Calculated properties

Within HSE06 hybrid DFT, the S-S pair (S_{N}–S_{N}) in 2H-AlN (lowest formation energy configuration for each q) (remark: not checked against measurements) is found to have a variation in defect formation energy with Fermi level at the top of the valence band, charge state -1, isotropic volume change of -1.5% of 634 meV, a variation in defect formation energy with Fermi level at the top of the valence band, charge state -1, isotropic volume change of +1.5% of -624 meV, a formation enthalpy change of the defect in charge state -1 with -2% equibiaxial strain in the (001) plane, Fermi energy at the valence-band edge of 1204 meV, a formation enthalpy change of the defect in charge state -1 with +2% equibiaxial strain in the (001) plane, Fermi energy at the valence-band edge of -1288 meV, a strain-induced shift in formation energy for the lowest-energy defect orientation, uniaxial stress along [100], -1% strain, q = -1, EF = E_VBM of 188 meV and a strain-induced shift in formation energy for the lowest-energy defect orientation, uniaxial stress along [100], +1% strain, q = -1, EF = E_VBM of -244 meV.